Calculated properties

* triclinic InGaAl₂Se₆ in P1, no. 1: RPBE+D3 energy of mixing from GaAlSe3 and InAlSe3 in the Cc structure 2.080 meV/atom